Calculated properties

compound, symmetry, system, theory, result
yttrium monofluoride, -, free-standing 2D crystal, PBE, mean distance to the nearest neighbour 2.379 Å; height between the outermost atoms 5.108 Å; mean distance from F to its 3 nearest neighbours 2.379 Å
orthorhombic Ag2Cd2AsPO8, Amm2, -, PBEsol, formation energy -1.30 eV per atom
monoclinic Ni3Pd2(100) surface, C2/m, d_slab = 7.4 Å, PBE, mean distance to the nearest neighbour 2.520 Å; distance between the film's outermost nuclei 6.441 Å; shortest distance between two atoms 2.497 Å
Mg2ZnO3, C2/m, under -1% of biaxial strain in the (11-20) plane ({110} on the underlying cubic axes), PBEsol, lattice constant a 5.138 Å; lattice constant b 3.015 Å; lattice constant c 7.235 Å